## Cu self-adatom on fcc Cu(311), supercell enlarged to 165 sites, unreconstructed
r²SCAN results
remark: this method missed its lab check
migration barrier (along [0-11]): 0.35 eV
migration barrier (across [0-11]): 0.97 eV

## Cu2Al3 in P-3m1, trigonal, V_Cu-V_Al divacancy
RPBE results
remark: the same calculation in r2SCAN missed its lab check on diffusion in compounds; its lowest form is 2 × Cu vacancy plus Cu on Al's site; a lower path may exist
migration barrier (in the basal plane): 0.68 eV
activation energy of diffusion, formation plus migration (in the basal plane, stoichiometric crystal at 300 °C): 0.95 eV
saddle-point energy relative to the unreconstructed defect (in the basal plane): 0.45 eV
migration barrier (along c): 0.82 eV
activation energy of diffusion, formation plus migration (along c, stoichiometric crystal at 300 °C): 1.09 eV
saddle-point energy relative to the unreconstructed defect (along c): 0.59 eV